rev-vdW-DF2 predicts that the bond scission of adsorbed CH2CC that gives CHCC* and H* on molybdenum (111) (remark: this method missed its lab check) has an activation energy from the adsorbed reactant of 0.70 eV.

rev-vdW-DF2 gives the surface reaction cyclo[CH(O)CH2CH2CHCHCH2CH2CH](ads) → cod(ads) + O(ads) on Ru(0001) (cod: 1,5-cyclooctadiene) (remark: this method missed its lab check) an activation energy from the adsorbed reactant of 0.70 eV.